Simulation summary

Cs₃Tl₂GaO₆ (space group C2/m) was studied in GW (G0W0 from HSE06), where its computed VBM–CBM gap equals 2.7 eV.
Sc substituting for Au in beta-Ti3Au (space group Pm-3n) (1 in 8) was studied in GGA-PBEsol, where its mean density of states in a window of roughly ±0.4 eV centred on EF equals 1.196 states/eV per atom.
Within HSE, a N_O center (4-fold site) in ZnVO₃ (space group Cmcm) (1/18 substitution) is found to have a computed highest occupied to lowest unoccupied eigenvalue gap of 1.810 eV, a net spin magnetic moment per cell of 5 μ_B and a maximum local spin moment of 0.795 μ_B.
A Si_Al center in Pt₂CuAl (space group P4/mmm) (1/8 substitution) was studied in r²SCAN, where its mean density of states in a window of roughly ±0.4 eV centred on EF equals 0.206 states/eV per atom.
Within rVV10, Li₂PdBr₆ (space group P3̄1m) (remark: doubtful) is found to have a directionally averaged hole effective mass (harmonic mean) of 2.218 m0.
the (001) AgZn₄ surface (space group Immm) (20.4-Å-thick slab) was studied in r²SCAN, where its mean nearest-neighbour (NN) spacing equals 2.666 Å, its film thickness (nucleus to nucleus) equals 19.18 Å and its minimum nearest-neighbour distance equals 2.600 Å.
A neutral Pd_Pt center in MgPt₂Pd₈ (space group P1̄) (periodic cell with 33 atoms) was studied in GGA-PBEsol, where its mean density of states in a window of roughly ±0.4 eV centred on EF equals 1.293 states/eV per atom.
Within SevenNet-l3i5 (machine-learned potential), the (110) WAgCu surface (space group I4mm) (13.5-Å-thick slab) is found to have a surface energy γ of 2.1 J/m2.
ordered La₂Cu₄GeSb₀.₅P₂.₅ (space group Fmm2) was studied in GGA-PBEsol, where its ΔHf equals -0.7 eV atom⁻¹.
Within r²SCAN, a Co_Cu center in CsCu₄S₃ (space group P4/mmm) (1/16 substitution) is found to have a substitution energy E_sub of -0.1 eV.
Within MACE-MPA-0 (machine-learned potential), Sr4Pb4S4Te3Se (space group R3m) is found to have a θD from the mean sound velocity of 202.5 K.
Within evGW0@r²SCAN, Be2Zn2TeS3 (space group Cm) is found to have a computed VBM–CBM gap of 3.5 eV.
Within PET-OMAD-S+D3(BJ) (machine-learned potential), a neutral V_Au center in NaAu₃HfTe₄ (space group P4̄3m) (supercell size: 36 atoms, reference: pure elements) is found to have a defect formation energy of 0.2 eV.
Within r²SCAN-L, Sc₂TiRh₃ (space group P4/mmm) is found to have a mean density of states in a window of roughly ±0.2 eV centred on EF of 0.727 states/eV per atom.
Rh₈Pt (space group I4/mmm) was studied in SevenNet-0 (machine-learned potential), where its K0 equals 264 GPa.
Within EV93, the (010) LaY₄P₅ surface (space group Immm) (11.4-Å-thick slab) is found to have a workfunction of 3.4 eV.
An Y_Ba center in BaC₂ (space group C2/c) (1/8 substitution) was studied in HSE (remark: doubtful: the cell isn't fully relaxed), where its computed largest energy gap near the Fermi level equals 2.987 eV and its computed highest occupied to lowest unoccupied eigenvalue gap equals 0.000 eV.
Within r²SCAN, BaMg₂Si₂ (space group I4/mmm) is found to have a mean density of states in a window of roughly ±0.4 eV centred on EF of 0.235 states/eV per atom.
Cl substituting for Se (next to 2 Ta and 1 W) in TaWS3Se (space group P1) (1 in 4) was studied in HSE06+D3(BJ) (remark: doubtful: it includes the strain energy of another functional's geometry), where its substitution energy E_sub equals -0.9 eV.
the (001) Na₃LiWO₅ surface (space group P1̄) (14.1-Å-thick slab) was studied in HSE, where its ionisation energy equals 5.7 eV.
A neutral Arᵢ center in Cu₂SiSe₃ (space group Imm2) (supercell size: 30 atoms, reference: pure elements) was studied in PET-OMat-S (machine-learned potential), where its defect formation energy equals 3.6 eV.
Within HISS, the (11-20) surface of Cs2LiIrBr6 (space group P-3m1) (11.2 Å film) is found to have a computed VBM–CBM gap of 3.6 eV.
Ti₄InSnC₂ (space group P6̄m2) was studied in GGA-PBEsol, where its lowest Γ-point phonon frequency excluding acoustic modes (imaginary reported as negative) equals 68.88 1/cm.
Within HSE06+D3, a sheet of VOF2 (space group Imm2) (2 layers) is found to have an ionisation energy of 9.0 eV.
A Sn_Ta center (site 1 of 2) in HfTa₂MoC₄ (space group I4̄m2) (25% Sn substitution) was studied in r²SCAN, where its mean density of states in a window of roughly ±0.4 eV centred on EF equals 0.305 states/eV per atom.
The (11-20) surface of CsRhSe2 (space group P-3m1) (9.7 Å film) was studied in GGA-PBEsol, where its ionisation energy equals 3.0 eV.
TaMo (space group I4/mmm) was studied in r²SCAN, where its mean density of states in a window of roughly ±0.2 eV centred on EF equals 0.588 states/eV per atom.
Within optB86b-vdW, an Au_Cu center (site 3 of 5) in RuCo₄Cu₉ (space group P6̄m2) (11.1% Au substitution) is found to have a mean density of states in a window of roughly ±0.4 eV centred on EF of 0.881 states/eV per atom, a near-EF spin polarization of -46.73 %, a net spin magnetic moment per cell of 5.745 μ_B and a maximum local spin moment of 1.544 μ_B.
Ir₂S₃ (space group Pbcn) was studied in r²SCAN+rVV10, where its computed largest energy gap near the Fermi level equals 1.092 eV and its computed highest occupied to lowest unoccupied eigenvalue gap equals 1.092 eV.
A neutral Vac_W center (site 1 of 2) in VW₂TaS₈ (space group P3m1) (supercell size: 36 atoms, reference: pure elements) was studied in r²SCAN+D3(BJ) (remark: doubtful), where its defect formation energy equals 6.0 eV.
Within GGA-PBEsol, TaPd₂Au (space group Fmmm) is found to have a cell volume per atom of 16 Å³ per atom.
Within GGA-PBEsol, the (100) Ti₅ZnSb₂ surface (space group I4/mcm) (10.4-Å-thick slab) is found to have a mean density of states in a window of roughly ±0.2 eV centred on EF of 1.133 states/eV per atom.